Simulation summary

[PBEsol] BiIn [Fm-3m, #225] (remark: without LO-TO splitting): top zone-centre optical mode = 97 1/cm
[AM05] ordered SnGe1.5Si0.5N4 [C2/m, #12]: orientationally averaged effective hole mass (harmonic average) = 0.709 m0
[MACE-MPA-0 (machine-learned potential)] Ga2Fe [P4/mmm, #123]: incompressibility = 91 GPa
[GFN1-xTB (tight binding)] TaSi3C4 [P3m1, #156]: volume = 11.9 A^3/atom
[PBE] ZrS2, freestanding sheet: CBM depth below vacuum = 5.88 eV
[optB88-vdW] Ga8ScCa [C2/m, #12], on the lattice of BaScGa8: calculated band gap = 0.00 eV
[PET-OMat-S (machine-learned potential)] Cu2Cd3P10 [R3m], +1% uniaxial strain along [1-100]: E_strained − E_unstrained = 0.735 meV per atom, tension-positive uniaxial stress = 1.154 GPa
[PBEsol] MnFe2Ni9 [P4/mmm], +1% biaxial strain in the (001) plane: lattice parameter along the a axis = 3.531 Å, cell parameter along the c axis = 10.37 Å, mass density = 8.929 g/cc, average distance from each atom to its closest neighbor = 2.459 Å, shortest Mn–X distance (X in the first shell) = 2.494 Å, longest Mn–neighbour distance in the first coordination sphere = 2.496 Å
[PBEsol] Ti2Nb3Si3 [P63/mcm, #193]: density of electronic states g(E) within roughly 0.4 eV on either side of the Fermi level = 0.880 states/eV per atom
[SevenNet-0 (machine-learned potential)] PbSiGe [Cm, #8] (remark: doubtful: it relaxed to a cell whose proportions differ from the given one's by over 8%): incompressibility = 43 GPa
[LAK] MnWSb2 [P-3m1]: largest atomic spin magnetic moment = 3.762 μB
[CHGNet 0.3.0 (machine-learned potential)] ordered Ba0.5Sr0.5NbO3 [Fm-3m, #225], +1.5% biaxial strain in the (001) plane: E_strained − E_unstrained = 5.092 meV per atom, average in-plane stress (tensile positive) = 4.154 GPa